DFT results

## NaMgAsO₄ in I4̄, #82
DFT-PBEsol results
remark: doubtful
harmonic average of the effective mass of holes over crystal directions: 5.954 m₀

## Tl2LiAlH6 in Fm-3m
SevenNet-l3i5 (machine-learned potential) results
Hill-averaged shear modulus GH: 6.11 GPa
Young's modulus (Voigt–Reuss–Hill average): 16.93 GPa
stiffness matrix element C11: 26.62 GPa
stiffness matrix element C12: 23.32 GPa
stiffness matrix element C44: 13.48 GPa
Poisson's ratio (Voigt–Reuss–Hill average): 0.385